Simulation summary

| Compound | Space group | Case | Functional | Remark | Result | observed |
|---|---|---|---|---|---|---|
| hexagonal ditungsten nitride (W₂N) | P6₃/mmc, hexagonal | neutral v_N center, simulation box of 24 atoms | HSE06 hybrid DFT | - | D(E) averaged from about 0.4 eV below to about 0.4 eV above EF 0.495 states/eV per atom | - |
| orthorhombic Ni₅Ru₃ | Amm2, orthorhombic | - | r2SCAN meta-GGA | - | Ni–neighbour distance averaged over the 12 closest atoms 2.545 angstrom | - |
| Hf2PdNi3Al2 | P3m1 | neutral Hf-on-Pd antisite, 32-atom cell | mBEEF | - | D(E) averaged from about 0.4 eV below to about 0.4 eV above EF 0.546 states/eV per atom | - |
| (010) orthorhombic Hf₃Mo₂Pd surface | Cmmm, orthorhombic | slab thickness = 13.7 Å | HSE06 hybrid DFT | - | D(E) averaged from about 0.2 eV below to about 0.2 eV above EF 0.676 states/eV per atom | - |
| (112̄0) trigonal AlGeP surface | P3m1, trigonal | slab thickness = 9.8 Å | HSEsol | - | calculated energy band gap 0.81 eV | - |
| tetragonal Ti₂CrCN₂ | I4mm, tetragonal | vanadium replacing chromium, x_V = 11.1% | r2SCAN meta-GGA | not the ground state; doubtful | D(E) averaged from about 0.4 eV below to about 0.4 eV above EF 0.265 states/eV per atom; spin polarisation near the Fermi level -16.39 %; total spin moment per cell 17.19 Bohr magnetons; highest spin magnetic moment among all atomic sites 2.370 Bohr magnetons | - |
| CaZn2GaSi | - | (100) film, about 8 Å thick (on the ordered crystal's own axes), with Ba for the outermost Ca | optB88-vdW | - | workfunction 3.05 eV | - |
| tetragonal LiUN₂ | I4₁/amd, tetragonal | Y_U center, x_Y = 25% | MVS | - | D(E) averaged from about 0.4 eV below to about 0.4 eV above EF 0.168 states/eV per atom; spin polarisation near the Fermi level 95.70 %; total spin moment per cell 0.999 Bohr magnetons; highest spin magnetic moment among all atomic sites 0.639 Bohr magnetons | - |
| monoclinic ordered WTe₀.₇₅S₁.₂₅ | Pm, monoclinic | - | r2SCAN+rVV10 | - | D(E) averaged from about 0.4 eV below to about 0.4 eV above EF 0.222 states/eV per atom | - |
| orthorhombic Mn₃Al₃Si₂Ge | Fmm2, orthorhombic | - | r2SCAN meta-GGA | - | elastic Debye temperature θD 719.1 K | - |
| TaCu2 | P6/mmm | - | HSE06 hybrid DFT | - | D(E) averaged from about 0.4 eV below to about 0.4 eV above EF 0.242 states/eV per atom | - |
| CsCl-type PdIn | - | Mo_In center, sublattice concentration 1/16 | r2SCAN+rVV10 | - | ΔE_sub 2.31 eV | - |
| trigonal Sc₃Pd₂In₄ | P3, trigonal | Lu_Sc center, sublattice concentration 1/9 | r2SCAN meta-GGA | - | cell length a 7.724 angstrom; length of lattice vector c 3.582 angstrom; average distance from the impurity site to the 13 nearest atoms 3.218 angstrom; volume change per atom 0.759 % | - |
| orthorhombic MgZnAgF₅ | Cmc2₁, orthorhombic | - | PET-MAD-S 1.6 (machine-learned potential) | - | average volume per atom 12.6 Å3/atom | - |
| SrIn2SnO6 | R-3 | (11-20) surface, 5.5 Å film | HSE06 hybrid DFT | - | electron affinity χ 3.74 eV | - |
| monoclinic Hf₃Zr₂C₃N₂ | Cm, monoclinic | - | r2SCAN+SOC | doubtful: the k-mesh, or the interpolation on it, may be too coarse | D(E) averaged from about 0.4 eV below to about 0.4 eV above EF 0.210 states/eV per atom | - |
| monoclinic Si₂Se | P2₁/m, monoclinic | - | r2SCAN+rVV10 | - | cell length a 3.906 angstrom; b-axis length 3.605 angstrom; length of lattice vector c 9.922 angstrom; theoretical density 3.277 g/cm³; average nearest-neighbour interatomic distance 2.316 angstrom; Se–neighbour distance averaged over the 2 closest atoms 2.320 angstrom | - |
| orthorhombic yttrium orthoscandate (YScO₃) | Imma, orthorhombic | Ba_Y center, x_Ba = 12.5% | DFT (PBEsol) | doubtful: the moment doesn't fit the electron count, so bands are partly filled on this k-mesh | calculated maximum bandgap in the neighbourhood of the Fermi energy 3.818 eV; calculated HOMO-LUMO gap 0.000 eV | YScO3 (phase not stated): band gap = 5.8 eV (film, co-sputtered on Ge) |
| FeCo₄ | - | (0001) surface slab, slab thickness ca. 8 Å, Miller indices {111} in the underlying cubic lattice, Pt substitution at the outermost Co positions | DFT-LDA | - | D(E) averaged from about 0.2 eV below to about 0.2 eV above EF 1.054 states/eV per atom; spin polarisation near the Fermi level -17.81 %; highest spin magnetic moment among all atomic sites 2.375 Bohr magnetons | - |
| CdSnBi2 | I-42d | neutral Sn vacancy, 32-atom cell | r2SCAN meta-GGA | - | average outward displacement of the defect's nearest neighbors -0.550 angstrom; maximum displacement of a host atom from its unrelaxed position 0.560 angstrom | - |
| cubic Ti₃Ga | Pm3̄n, cubic | neutral Ti_Ga center, simulation box of 32 atoms | TASK | - | D(E) averaged from about 0.4 eV below to about 0.4 eV above EF 1.073 states/eV per atom | - |
| orthorhombic Ti₂TaMoAl₈ | Pmm2, orthorhombic | - | WC | - | D(E) averaged from about 0.4 eV below to about 0.4 eV above EF 0.531 states/eV per atom | - |
| triclinic Mg₅Rh₄Ga₂ | P1̄, triclinic | - | optB86b-vdW | - | D(E) averaged from about 0.4 eV below to about 0.4 eV above EF 0.273 states/eV per atom | - |
| (100) tetragonal LaYBi surface | P4/nmm, tetragonal | slab thickness = 9.2 Å | DFT (PBEsol) | - | D(E) averaged from about 0.2 eV below to about 0.2 eV above EF 1.480 states/eV per atom | - |